formula & space group & experiment & method & result \\
\hline
Cs$_{2}$PaF$_{6}$ (cesium protactinium fluoride) & P$\bar{3}$m1 & - & r²SCAN+rVV10 & crystallographic density D$_{x}$ 5.55 g/cm³; E$_{hull}$ (compound itself excluded from the hull) 4 meV/atom; cohesive energy of the solid 5.24 eV per atom \\
Sr2PdO3 & Immm & density 6.06 g/cm³ (X-ray density, X-ray powder diffraction) & r2SCAN meta-GGA & crystallographic density D$_{x}$ 6.05 g/cm³; E$_{hull}$ (compound itself excluded from the hull) -39 meV/atom; cohesive energy of the solid 4.98 eV per atom \\
PdAuTe$_{4}$ (palladium gold telluride) & P$\bar{3}$m1 & - & r2SCAN meta-GGA & crystallographic density D$_{x}$ 8.86 g/cm³; E$_{hull}$ (compound itself excluded from the hull) 30 meV/atom; cohesive energy of the solid 2.94 eV per atom; DOS at the Fermi level 0.64 per eV per atom \\
AlGe & P21/c & - & r2SCAN meta-GGA & crystallographic density D$_{x}$ 3.93 g/cm³; cohesive energy of the solid 3.70 eV per atom \\
NiAs-type titanium arsenide & - & - & r²SCAN+rVV10 & crystallographic density D$_{x}$ 5.84 g/cm³; E$_{hull}$ (compound itself excluded from the hull) 11 meV/atom; cohesive energy of the solid 5.06 eV per atom; DOS at the Fermi level 0.79 per eV per atom \\
CaLaMnNbO$_{6}$ & Pc & - & r2SCAN meta-GGA & crystallographic density D$_{x}$ 5.51 g/cm³; E$_{hull}$ (compound itself excluded from the hull) -7 meV/atom; cohesive energy of the solid 6.38 eV per atom \\
SrGa$_{3}$Ge (strontium gallium germanide) & I4mm & - & r2SCAN meta-GGA & crystallographic density D$_{x}$ 5.70 g/cm³; E$_{hull}$ (compound itself excluded from the hull) 44 meV/atom; cohesive energy of the solid 3.25 eV per atom; DOS at the Fermi level 0.23 per eV per atom \\
Bi$_{2}$FeO$_{6}$ (bismuth iron oxide) & P$\bar{1}$ & - & r2SCAN meta-GGA & crystallographic density D$_{x}$ 6.96 g/cm³; E$_{hull}$ (compound itself excluded from the hull) 43 meV/atom; cohesive energy of the solid 4.08 eV per atom \\
Ca$_{3}$Ni$_{6}$RuB$_{2}$ (calcium nickel ruthenium boride) & Cm & - & r2SCAN meta-GGA & crystallographic density D$_{x}$ 6.05 g/cm³; E$_{hull}$ (compound itself excluded from the hull) 30 meV/atom; cohesive energy of the solid 4.67 eV per atom; DOS at the Fermi level 0.67 per eV per atom \\
TlSeS & C2 & - & r²SCAN+rVV10 & crystallographic density D$_{x}$ 6.52 g/cm³; E$_{hull}$ (compound itself excluded from the hull) 97 meV/atom; cohesive energy of the solid 2.86 eV per atom \\
CuGa$_{5}$Se$_{8}$ (copper gallium selenide) & P$\bar{4}$2m & - & r2SCAN meta-GGA & crystallographic density D$_{x}$ 5.18 g/cm³; E$_{hull}$ (compound itself excluded from the hull) 2 meV/atom; cohesive energy of the solid 3.40 eV per atom \\
intermetallic Ti$_{2}$Pd$_{3}$ & Cmcm & - & DFT (PBEsol) & crystallographic density D$_{x}$ 9.15 g/cm³; E$_{hull}$ (compound itself excluded from the hull) 6 meV/atom; DOS at the Fermi level 0.76 per eV per atom \\
Rh$_{6}$In$_{2}$Si (rhodium indium silicide) & Fm$\bar{3}$m & - & r2SCAN meta-GGA & crystallographic density D$_{x}$ 10.34 g/cm³; E$_{hull}$ (compound itself excluded from the hull) 170 meV/atom; cohesive energy of the solid 4.99 eV per atom; DOS at the Fermi level 0.90 per eV per atom \\
CuHg$_{2}$BS$_{4}$ & I$\bar{4}$ & - & r²SCAN+rVV10 & crystallographic density D$_{x}$ 6.61 g/cm³; E$_{hull}$ (compound itself excluded from the hull) 33 meV/atom; cohesive energy of the solid 3.35 eV per atom \\
Cr$_{3}$GaN (chromium gallium nitride) & P$\bar{4}$m2 & - & r2SCAN meta-GGA & crystallographic density D$_{x}$ 6.35 g/cm³; E$_{hull}$ (compound itself excluded from the hull) 41 meV/atom; cohesive energy of the solid 3.97 eV per atom; DOS at the Fermi level 0.48 per eV per atom \\
Heusler ScPd$_{2}$Sn & Fm$\bar{3}$m & - & r2SCAN meta-GGA & crystallographic density D$_{x}$ 8.93 g/cm³; E$_{hull}$ (compound itself excluded from the hull) -36 meV/atom; cohesive energy of the solid 4.74 eV per atom; DOS at the Fermi level 0.42 per eV per atom \\
Ag$_{8}$SiS$_{6}$ & Pna2$_{1}$ & density 6.21 g/cm³ (theoretical density from lattice parameters) & r2SCAN meta-GGA & crystallographic density D$_{x}$ 6.05 g/cm³; E$_{hull}$ (compound itself excluded from the hull) -24 meV/atom; cohesive energy of the solid 3.32 eV per atom \\
intermetallic TiNi$_{6}$Ga & P4/mmm & - & r2SCAN meta-GGA & crystallographic density D$_{x}$ 8.72 g/cm³; E$_{hull}$ (compound itself excluded from the hull) -3 meV/atom; cohesive energy of the solid 4.79 eV per atom; DOS at the Fermi level 0.60 per eV per atom \\
FeNi$_{6}$Ge (iron nickel germanide) & Fm$\bar{3}$m & - & r2SCAN meta-GGA & crystallographic density D$_{x}$ 9.09 g/cm³; E$_{hull}$ (compound itself excluded from the hull) 30 meV/atom; cohesive energy of the solid 4.72 eV per atom; DOS at the Fermi level 0.62 per eV per atom \\
In3CrO6 & R-3 & - & r²SCAN+U & crystallographic density D$_{x}$ 6.68 g/cm³; E$_{hull}$ (compound itself excluded from the hull) 13 meV/atom \\
HgCdTe$_{2}$ (mercury cadmium telluride) & P$\bar{4}$m2 & - & r²SCAN+rVV10 & crystallographic density D$_{x}$ 6.80 g/cm³; E$_{hull}$ (compound itself excluded from the hull) 5 meV/atom; cohesive energy of the solid 2.10 eV per atom \\
K$_{2}$BeSnTe$_{4}$ (potassium beryllium tin telluride) & I$\bar{4}$2m & - & r2SCAN meta-GGA & crystallographic density D$_{x}$ 4.55 g/cm³; E$_{hull}$ (compound itself excluded from the hull) 29 meV/atom; cohesive energy of the solid 2.95 eV per atom \\
ScTe$_{5}$ (scandium telluride) & P$\bar{1}$ & - & r2SCAN meta-GGA & crystallographic density D$_{x}$ 5.63 g/cm³; E$_{hull}$ (compound itself excluded from the hull) 72 meV/atom; cohesive energy of the solid 3.09 eV per atom \\
LiNd$_{2}$S$_{3}$ (lithium neodymium sulfide) & Immm & - & r2SCAN meta-GGA & crystallographic density D$_{x}$ 4.75 g/cm³; E$_{hull}$ (compound itself excluded from the hull) 22 meV/atom; DOS at the Fermi level 0.28 per eV per atom \\
antiperovskite MgNi$_{3}$C & - & - & r2SCAN meta-GGA & crystallographic density D$_{x}$ 6.51 g/cm³; E$_{hull}$ (compound itself excluded from the hull) 53 meV/atom; cohesive energy of the solid 4.77 eV per atom; DOS at the Fermi level 0.96 per eV per atom \\
Ba$_{8}$Sb$_{10}$O$_{27}$ & R3 & - & r2SCAN meta-GGA & crystallographic density D$_{x}$ 6.38 g/cm³; E$_{hull}$ (compound itself excluded from the hull) 120 meV/atom; cohesive energy of the solid 4.71 eV per atom \\
DyAgTe$_{2}$ (dysprosium silver telluride) & P$\bar{4}$2$_{1}$m & density 7.5 g/cm³ (tetragonal, AgGdTe2 type, X-ray) & r2SCAN meta-GGA & crystallographic density D$_{x}$ 7.35 g/cm³; E$_{hull}$ (compound itself excluded from the hull) 3 meV/atom \\
Cs$_{2}$Pd$_{3}$S$_{4}$ (cesium palladium sulfide) & Fmmm & Cs2Pd3S4 (C2/m): density 4.93 g/cm³ (pycnometry) & r²SCAN+rVV10 & crystallographic density D$_{x}$ 5.08 g/cm³; E$_{hull}$ (compound itself excluded from the hull) -81 meV/atom; cohesive energy of the solid 3.91 eV per atom \\
Nb9O21(AsO4) & I-4 & - & r2SCAN meta-GGA & crystallographic density D$_{x}$ 4.59 g/cm³; E$_{hull}$ (compound itself excluded from the hull) -12 meV/atom; cohesive energy of the solid 6.51 eV per atom \\
Mn$_{3}$Co$_{4}$Si (manganese cobalt silicide) & R$\bar{3}$m & - & r2SCAN meta-GGA & crystallographic density D$_{x}$ 7.97 g/cm³; E$_{hull}$ (compound itself excluded from the hull) 36 meV/atom; cohesive energy of the solid 4.45 eV per atom; DOS at the Fermi level 0.54 per eV per atom \\
AgV$_{2}$O$_{6}$ (silver vanadium oxide) & P$\bar{1}$ & - & r2SCAN meta-GGA & crystallographic density D$_{x}$ 4.87 g/cm³; E$_{hull}$ (compound itself excluded from the hull) 17 meV/atom; cohesive energy of the solid 5.24 eV per atom \\
BaZnAsF & P4/nmm & - & r2SCAN meta-GGA & crystallographic density D$_{x}$ 5.75 g/cm³; E$_{hull}$ (compound itself excluded from the hull) -25 meV/atom; cohesive energy of the solid 3.93 eV per atom \\